Computed values

According to transition-state theory on rev-vdW-DF2//r2SCAN+rVV10, the etch step (*O)SiF(CH3)2 + HF(g) → *OH + SiF2(CH3)2(g) (HF breaking the last Si-O back bond) on single-silanol-terminated (101) surface of α-cristobalite SiO₂ with a hydroxyl density of 4.9 nm⁻² (1.63 nm² supercell) (remark: r2SCAN+rVV10 missed its lab check on barriers) has a log10 reaction rate (s⁻¹ per free site, from gas, 1 Torr, 25 °C) of -6.2, a log10 reaction rate (s⁻¹ per free site, from gas, 1 Torr, 250 °C) of -2.4, a log10 reaction rate (s⁻¹ per free site, from gas, 1 Torr, 600 °C) of -0.3, a log10 of the rate constant in s⁻¹ for reaction from the adsorbed state at 25 °C of -5.5, a log10 of the rate constant in s⁻¹ for reaction from the adsorbed state at 250 °C of 2.5 and a log10 of the rate constant in s⁻¹ for reaction from the adsorbed state at 600 °C of 6.8.
At the transition-state theory on HSE06-D3(BJ)//r2SCAN+rVV10 with a ωB97M-V cluster correction level, the etch step (*Ge)(*GeF)2GeF + HCl(g) → (*Ge)(*GeF)GeClF + *GeHF (HCl breaking the Ge-Ge chain bond) on Ge(110), with one F on each top Ge atom (1.36 nm² cell) (remark: r2SCAN+rVV10 missed its lab check on barriers) shows a log10 reaction rate (s⁻¹ per free site, from gas, 1 Torr, 25 °C) of -28.5, a log10 reaction rate (s⁻¹ per free site, from gas, 1 Torr, 250 °C) of -15.1, a log10 reaction rate (s⁻¹ per free site, from gas, 1 Torr, 600 °C) of -7.8, a log10 of the rate constant in s⁻¹ for reaction from the adsorbed state at 25 °C of -23.2, a log10 of the rate constant in s⁻¹ for reaction from the adsorbed state at 250 °C of -8.1 and a log10 of the rate constant in s⁻¹ for reaction from the adsorbed state at 600 °C of 0.0.